Simulation summary

- AgO7P2Sr (P2_1/c, no. 14): r2SCAN shifted to the HSE06 gap RI (long-wavelength limit) 1.81, high-frequency relative permittivity 3.27, refractive index n (λ = 589 nm) 1.94, birefringence Δn at long wavelengths 0.181, 589 nm birefringence 0.311, absorption threshold for vertical transitions at α = 1 μm⁻¹ 2.40 eV
- FeInO6Te (P4_2nm, no. 102): r2SCAN+U shifted to the HSE06 gap RI (long-wavelength limit) 2.05, high-frequency relative permittivity 4.19, refractive index n (λ = 589 nm) 2.11, birefringence Δn at long wavelengths 0.089, 589 nm birefringence 0.089, Abbe no. 21
- SiSeBr (P2/m): r2SCAN+rVV10 shifted to the HSE06 gap RI (long-wavelength limit) 2.19, high-frequency relative permittivity 4.78, refractive index n (λ = 589 nm) 2.29, birefringence Δn at long wavelengths 0.263, 589 nm birefringence 0.303, Abbe no. 16
- CaI2N2 (C2/m, no. 12): r2SCAN+rVV10 shifted to the HSE06 gap RI (long-wavelength limit) 1.76, high-frequency relative permittivity 3.11, refractive index n (λ = 589 nm) 1.80, birefringence Δn at long wavelengths 0.079, 589 nm birefringence 0.085, Abbe no. 27
- NaBi(SeO4)2 (C2/m): r2SCAN shifted to the HSE06 gap with spin–orbit coupling RI (long-wavelength limit) 1.84, high-frequency relative permittivity 3.38, refractive index n (λ = 589 nm) 1.89, birefringence Δn at long wavelengths 0.046, 589 nm birefringence 0.047, Abbe no. 24
- O8S2Sn (P2_1/c, no. 14): r2SCAN shifted to the HSE06 gap RI (long-wavelength limit) 1.65, high-frequency relative permittivity 2.71, refractive index n (λ = 589 nm) 1.66, birefringence Δn at long wavelengths 0.008, 589 nm birefringence 0.008, Abbe no. 58
- H2O2Pb (Cm, no. 8): r2SCAN shifted to the HSE06 gap RI (long-wavelength limit) 2.05, high-frequency relative permittivity 4.18, refractive index n (λ = 589 nm) 2.13, birefringence Δn at long wavelengths 0.036, 589 nm birefringence 0.042, Abbe no. 17 [expt.: H2O2Pb (orthorhombic, Pca21): refractive index = 2.229 (at 589 nm)]
- B4NpO12Sc3 (C2, no. 5): r2SCAN shifted to the HSE06 gap RI (long-wavelength limit) 1.80, high-frequency relative permittivity 3.25, refractive index n (λ = 589 nm) 1.83, birefringence Δn at long wavelengths 0.068, 589 nm birefringence 0.072, Abbe no. 49
- Cr2InO8Rb (C2/m, no. 12): r2SCAN shifted to the HSE06 gap RI (long-wavelength limit) 1.92, high-frequency relative permittivity 3.68, refractive index n (λ = 589 nm) 1.99, birefringence Δn at long wavelengths 0.055, 589 nm birefringence 0.057, Abbe no. 17
- AgBiCsRb (Ama2, no. 40): r2SCAN shifted to the HSE06 gap with spin–orbit coupling RI (long-wavelength limit) 2.79, high-frequency relative permittivity 7.81, refractive index n (λ = 589 nm) 3.63, birefringence Δn at long wavelengths 0.499, 589 nm birefringence 1.398, absorption threshold for vertical transitions at α = 1 μm⁻¹ 1.54 eV
- BiF6In (R-3, no. 148): r2SCAN shifted to the HSE06 gap with spin–orbit coupling RI (long-wavelength limit) 1.60, high-frequency relative permittivity 2.55, refractive index n (λ = 589 nm) 1.62, birefringence Δn at long wavelengths 0.014, 589 nm birefringence 0.015, Abbe no. 34
- CrN2 (P6_3/mmc, no. 194): r2SCAN shifted to the HSE06 gap RI (long-wavelength limit) 4.95, high-frequency relative permittivity 24.5, refractive index n (λ = 589 nm) 5.65, birefringence Δn at long wavelengths 0.367, 589 nm birefringence 0.266, absorption threshold for vertical transitions at α = 1 μm⁻¹ 0.72 eV